Compound  Symmetry  Method  Remark  Result
Pt3Al  I4/mcm  DFT-r2SCAN  has imaginary modes  maximum imaginary frequency in the phonon spectrum (given as negative) -38 cm^-1; maximum phonon frequency 342 cm^-1
MoSnMnO₆  P4₂nm  r2SCAN+U  has imaginary modes  maximum imaginary frequency in the phonon spectrum (given as negative) -89 cm^-1; maximum phonon frequency 800 cm^-1
Cs3BiV2O8  P-3m1  DFT-r2SCAN  has imaginary modes  maximum imaginary frequency in the phonon spectrum (given as negative) -26 cm^-1; maximum phonon frequency 963 cm^-1; ωLO,max at Γ 963 cm^-1
Ta₃Al₅La₂Sr₆O₂₄  R3̄m  DFT-r2SCAN  has imaginary modes  maximum imaginary frequency in the phonon spectrum (given as negative) -83 cm^-1; maximum phonon frequency 879 cm^-1